Fddd Sc2S3(001) on Pm-3m BaSnO3(110) by r²SCAN+rVV10 with HSE06 band edges -> valence-band edge of the film above that of the substrate 2.41 eV, conduction-band edge of the film above that of the substrate 1.76 eV
film of SiC2N4(100) [Pn-3m] on barium orthostannate (001) [I4/mmm] by r²SCAN+rVV10 with HSE06 band edges -> valence-band edge of the film above that of the substrate -0.621 eV, conduction-band edge of the film above that of the substrate 0.520 eV